First-principles data

Task: estimate the HSE06 hybrid DFT result for a complex of W replacing Hf and S replacing O in baddeleyite-type HfO2 (charge 0, spin 1, on the O site with 3 Hf at a mean 2.08 Å, about C1 symmetry, nucleus: Hf with 7 O at 2.04 to 2.23 Å, 3.49 Å from the atom with the most spin) (remark: hardly checked against measurements for such a metal; the isotropic part lacks core polarization).
Answer: ¹⁷⁷Hf Fermi contact hyperfine interaction 5.53 MHz and dipolar ¹⁷⁷Hf hyperfine coupling constant T (A∥ = a_iso + 2T) 0.27 MHz